First-principles data

| Crystal | System | Functional | Remark | Gibbs free energy of the first transition state (Si-O bond formation and H transfer) relative to the separated reactants at 25 °C [kJ mol⁻¹] |
|---|---|---|---|---|
| Si-F bond cleavage in Si(SiH3)3-F (cluster model of halogen-etched Si) by aqueous OH⁻ | associative pathway, 4 additional explicit waters, etchant concentration 1 mol/L | PBE0-D3(BJ)/SMD//B3LYP-D4 | this method missed its lab check; in ωB97M-V/SMD it lies below a neighboring minimum, so is no barrier from that side | 19.1 |